Calculated properties

Task: estimate the GGA-PBEsol result for hexagonal Fe3TlTe3 (space group P63/m, #176).
Answer: density of states within about 0.4 eV of the Fermi energy 0.672 states/eV per atom, spin polarization near E_F 32.87 % and largest single-site spin moment (m_max) 2.065 μB

Q: What does revPBE+D3(BJ) give for trigonal Ga2B4N5As (space group P3m1, #156)?
A: The density of states within about 0.4 eV of the Fermi energy is 0.183 states/eV per atom.

Task: estimate the PBE+D3(BJ) result for trigonal W2Zr2S5Se3 (space group P3m1, #156).
Answer: density of states within about 0.4 eV of the Fermi energy 0.256 states/eV per atom

Q: What does PBE+D3(BJ) give for monoclinic Ru2Cl3Br3 (space group Pm, #6) (remark: doubtful)?
A: The density of states within about 0.4 eV of the Fermi energy is 0.582 states/eV per atom.

Q: What does GGA-PBE give for tetragonal LaSi6 (space group P4/nbm, #125) (on the lattice of LaAl6)?
A: The density of states within about 0.4 eV of the Fermi energy is 0.513 states/eV per atom.

Task: estimate the GGA-PBEsol result for hexagonal Ti5Ga4 (space group P63/mcm, #193) (-1.6% biaxial strain in the (0001) plane).
Answer: density of states within about 0.4 eV of the Fermi energy 1.036 states/eV per atom, strain energy per atom 7.409 meV per atom and mean in-plane stress (negative in compression) -4.987 GPa

Task: estimate the GFN1-xTB (tight binding) result for monoclinic SiC (space group C2/m, #12).
Answer: density of states within about 0.4 eV of the Fermi energy 0.091 states/eV per atom

Q: What does LDA (VWN) give for hexagonal Mo3PtS8 (space group P-6m2, #187)?
A: The density of states within about 0.4 eV of the Fermi energy is 0.253 states/eV per atom.

Task: estimate the vdW-DF-cx result for orthorhombic NiGe2 (space group Cmce, #64) (+1% biaxial strain in the (001) plane).
Answer: density of states within about 0.4 eV of the Fermi energy 0.382 states/eV per atom and mean in-plane stress (negative in compression) 1.822 GPa

Task: estimate the MS2 result for Chevrel-phase Mo6PbS8 (remark: doubtful).
Answer: density of states within about 0.4 eV of the Fermi energy 0.466 states/eV per atom

Task: estimate the SCAN result for tetragonal Fe2CoNi (space group P4/mmm, #123) (at 7.5 GPa).
Answer: density of states within about 0.4 eV of the Fermi energy 0.799 states/eV per atom, spin polarization near E_F -67.19 % and largest single-site spin moment (m_max) 2.925 μB

Q: What does GGA-PBEsol give for ReAl6 (space group Cmcm) (+1.6% uniaxial strain along [100])?
A: The density of states within about 0.4 eV of the Fermi energy is 0.244 states/eV per atom.